Computed values

| compound | system | method | remark | onset energy of the oxygen K-edge NEXAFS spectrum at the 0.25 Mb level [eV] | centre of gravity of the oxygen K-edge X-ray absorption spectrum over 528–548 eV [eV] | O K-edge XAS peak position (1st of 3 peaks) [eV] | O K-edge absorption peak energy (2nd of 3 peaks) [eV] | position of the 3rd of 3 oxygen K-edge X-ray absorption peaks [eV] |
|---|---|---|---|---|---|---|---|---|
| amorphous In-Ga-O with In:Ga = 1:5 | O atom (neighbours Ga at 1.89 Å (which has 5 O), Ga at 1.93 Å (5 O), In at 2.05 Å (5 O)), defect-free, quenched sample 3, rearranged to a lower-energy structure, broadened by 1 eV, energy axis aligned to the experimental ZnO peak | r2SCAN with a full core hole | such values missed their lab check; a learned potential made the glass | 532.29 | 539.14 | 534.2 | 539.1 | 542.3 |